| Compound | Space group | Case | Functional | Remark | Result |
|---|---|---|---|---|---|
| amorphous mixed oxide of indium, gallium and zinc in the atomic proportions 2:1:2 | - | In atom (neighbours O at 2.09, 2.15, 2.24, 2.26, 2.37 and 2.38 Å; nearest metal Ga at 3.11 Å; 5.3 Å from the defect) at an O vacancy (charge +1; the missing O was bonded to 1 In and 2 Ga; nearest metals Ga at 1.7 Å, Ga at 1.9 Å, In at 2.6 Å, Ga at 3.1 Å and Zn at 3.4 Å) | r²SCAN | not checked against measurements; a learned potential made the glass; this method's Ga and In couplings were 30 to 70% too small in two measured radicals; the isotropic part lacks core polarization; this form is never the stable one in HSE06 | isotropic ¹¹⁵In hyperfine coupling 46.0 MHz; principal ¹¹⁵In hyperfine value (smallest in size) 44.2 MHz; principal ¹¹⁵In hyperfine value (middle in size) 44.4 MHz; principal ¹¹⁵In hyperfine value (largest in size) 49.3 MHz |
| Ru(CH2CHCHCH2)(CO)2 + SiH2Cl2 → RuH(CH2CHCHCH2)(SiHCl2)(CO)2 (gas phase, oxidative addition) | - | - | ωB97X-D3(BJ) | - | Hirshfeld charge on the Ru in the first reactant 0.31 e; Si-H distance (reacting bond in the second reactant) 1.47 Å; Si-H Mayer bond order (reacting bond in the second reactant) 0.94; Hirshfeld charge on the Si in the second reactant 0.35 e |
| the gas-phase dissociative ionization e⁻ + CuCl(N2) → Cu(N2) + Cl⁺ + 2 e⁻ | - | - | r²SCAN-D4//ωB97X-D3(BJ) | not checked against measurements; a ligand is only loosely held, with no true bond | thermochemical threshold energy at 0 K 18.22 eV |
| Pd2Si | P-62m, #189 | Pd self-interstitial, most stable open-site configuration found, dumbbells excluded | r²SCAN + dilute-defect thermodynamics | not checked against measurements; the crystal distorts easily, so it may depend on the cell | effective (Arrhenius) formation energy at 300 °C (stoichiometric crystal) 0.77 eV; effective (Arrhenius) formation energy at 300 °C (0.2 at.% excess Pd) 0.25 eV; effective (Arrhenius) formation energy at 300 °C (0.2 at.% excess Si) 1.08 eV |
| amorphous HfO2 film with TiN(001) top and bottom electrodes and 5.2 × 10¹⁴ cm⁻² of extra oxygen | - | Ti atom (bonded to 5 N at 2.00 to 2.15 Å and 1 C at 2.15 Å; bonded to the added C; in the electrode's outer plane) at C on O's site (in the electrode's outer plane) in a stack | LAK ΔSCF on r²SCAN geometries | atoms' shifts narrowly missed their lab check; one small model of the interface; the stack has a lower, rebuilt form; includes a wider rearrangement of the stack; atoms move off their sites | core-level Ti 2p binding-energy shift (relative to the same atom without the defect) -0.42 eV |
| amorphous In-Ga-Zn oxide (In:Ga:Zn = 1:1:2) | - | O atom (bonded to 2 In and 2 Zn; 3.64 Å from the defect) at an O vacancy (charge 0; the missing O was bonded to 1 In and 3 Zn; nearest metals In at 1.6 Å, Zn at 1.8 Å, Zn at 2.3 Å, Zn at 2.4 Å and Ga at 3.6 Å) | r²SCAN | not checked against measurements; a learned potential made the glass; with the core hole its sign may differ | initial-state O 1s binding-energy shift (relative to its element's mean in the defect-free film) 0.58 eV; initial-state O 1s binding-energy shift (relative to the same atom without the defect) 0.07 eV |
| amorphous In-Ga-Zn oxide (In:Ga:Zn = 2:3:1) | - | O atom (bonded to 2 Ga and 1 Zn; 3.06 Å from the defect) at an O vacancy holding one H (charge -1; as H on metal; the missing O was bonded to 1 In, 2 Ga and 1 Zn; nearest metals Zn at 1.5 Å, Ga at 1.8 Å, Ga at 2.1 Å, Zn at 2.6 Å and In at 3.6 Å) | LAK on r²SCAN geometries | such values missed their lab check; a learned potential made the glass; metals trap two of the electrons, and in HSE06 such forms are almost never as stable as charge +1 | quadrupole coupling C_Q of ¹⁷O 4.63 MHz |
| Pt | Fm-3m, #225 | sheared along [110] on (001), cell otherwise free to relax | r²SCAN | a lower, probably false magnetic state was set aside | stiffness of the softest long-wavelength acoustic wave (at 3.5% shear strain) 12.7 GPa |
| GaN | - | F-H pair (F_{i}–H_{i}), charge +1, spin 1/2, about C1 symmetry, nucleus: Ga with 4 N at 1.92 to 1.95 Å, 4.38 Å from the atom with the most spin | PBEsol on HSE06 geometries | a lower, rearranged state exists; the isotropic part lacks core polarization | isotropic ⁶⁹Ga hyperfine coupling a 8.87 MHz; axial ⁶⁹Ga hyperfine coupling b (A∥ = a + 2b) 3.11 MHz |
| tBuNH2 adsorbed on bare C54-TiSi2(001) | - | associative (non-dissociative) adsorption at 0.64 nm⁻² | r²SCAN+rVV10 | the thin slab distorts; the surface is metastable, as it has a lower form | deformation energy of the surface 0.10 eV; deformation energy of the adsorbate 0.05 eV; interaction energy of the deformed adsorbate and surface -1.65 eV; nonlocal dispersion term of the adsorption energy -0.35 eV |
| isolated neutral F–Si atom pair | - | ΔE = E_pair − ΣE_atom, lowest electronic state identified | scalar-relativistic LDA | not checked against measurements | interaction energy (0.35 Å apart) 854.3 eV; interaction energy (0.4 Å apart) 603.2 eV; interaction energy (0.45 Å apart) 439.8 eV; interaction energy (0.5 Å apart) 330.7 eV; interaction energy (0.6 Å apart) 203.6 eV; interaction energy (0.7 Å apart) 128.7 eV |
| NiSi | Pnma, #62 | Ti diffusing by the vacancy mechanism, Ni-substitutional, in a pair with V_Ni, axes chosen so that c > a > b | PBEsol on r²SCAN geometries | the same calculation in r2SCAN missed its lab check; an upper bound | activation energy of diffusion at a fixed vacancy concentration 1.94 eV |
| reaction Ru(EtCp)(dmpd)* → Ru(cyclo[C(CHCH3)CHCHCHCH])(dmpd)* + H* on Ru(10-11) | - | dmpd: 2,4-dimethylpentadienyl | harmonic transition-state theory on r²SCAN+rVV10//rev-vdW-DF2 | the same calculation in rev-vdW-DF2 missed its lab check on barriers | log10 of the forward rate constant in s⁻¹ (200 °C) 10.3; log10 of the forward rate constant in s⁻¹ (300 °C) 10.8; log10 of the forward rate constant in s⁻¹ (400 °C) 11.1; log10 of the reaction probability per collision from the gas (300 °C) 0.0 |
| gaseous SnMe(NMe2) | - | name: (dimethylamido)(methyl)tin | CCSD(T)//ωB97X-D3(BJ) | not checked against measurements | vertical ionization energy 8.04 eV; adiabatic ionization energy 7.63 eV; vertical electron affinity 0.22 eV; adiabatic electron affinity 0.44 eV; anion vertical detachment energy 0.68 eV |
| perovskite SrHfO3 with 1 Al substituting for Hf and 1 H interstitial per 8 formula units | - | lowest-energy config. found, stress σ = 0, s.g. P1 | r²SCAN+rVV10 | not checked against measurements | share of O in the valence band edge 0.96; share of Hf in the conduction band edge 0.79; share of Sr in the conduction band edge 0.13; share of O in the conduction band edge 0.08 |
| amorphous mixed oxide of indium, gallium and zinc in the atomic proportions 4:1:1 | - | O atom (neighbours Zn at 1.97 Å (which has 4 O), In at 2.17 Å (5 O), In at 2.25 Å (6 O), In at 2.33 Å (6 O)), no defects, quench #1 | HSE06 ΔSCF on r²SCAN geometries | not checked against measurements; a learned potential made the glass | core-level O 1s binding-energy shift (relative to its element's mean in the defect-free film) -0.19 eV |